Simulation summary

- lithium thallium indium chloride LiTl2InCl6 (I4/m, no. 87): r2SCAN+rVV10 m*_DOS,e 0.77 m0, effective electron mass m_n* in the direction of lowest mass 0.71 m0, maximum directional electron effective mass 0.83 m0, splitting between the lowest and next conduction bands at the conduction band minimum 3.32 eV, hole density-of-states effective mass 6.04 m0, smallest principal effective mass of holes 2.31 m0
- BiICl2 (P21/m): DFT-r2SCAN m*_DOS,e 0.47 m0, effective electron mass m_n* in the direction of lowest mass 0.25 m0, maximum directional electron effective mass 1.37 m0, splitting between the lowest and next conduction bands at the conduction band minimum 1.38 eV, hole density-of-states effective mass 5.23 m0, smallest principal effective mass of holes 1.48 m0
- thallium tin fluoride TlSn2F5 (P2_1/m, no. 11): DFT-r2SCAN m*_DOS,e 2.43 m0, effective electron mass m_n* in the direction of lowest mass 0.86 m0, maximum directional electron effective mass 3.21 m0, splitting between the lowest and next conduction bands at the conduction band minimum 0.27 eV, hole density-of-states effective mass 3.98 m0, smallest principal effective mass of holes 1.31 m0
- sodium hexafluoroplumbate(IV) (Na2PbF6) (P-31m, no. 162): r2SCAN+rVV10 m*_DOS,e 0.95 m0, effective electron mass m_n* in the direction of lowest mass 0.96 m0, maximum directional electron effective mass 1.04 m0, splitting between the lowest and next conduction bands at the conduction band minimum 5.00 eV, hole density-of-states effective mass 27.76 m0, smallest principal effective mass of holes 5.35 m0
- Li2PbF6 (P-31m): r2SCAN+rVV10 m*_DOS,e 0.89 m0, effective electron mass m_n* in the direction of lowest mass 0.88 m0, maximum directional electron effective mass 0.94 m0, splitting between the lowest and next conduction bands at the conduction band minimum 5.00 eV, hole density-of-states effective mass 14.80 m0, smallest principal effective mass of holes 4.62 m0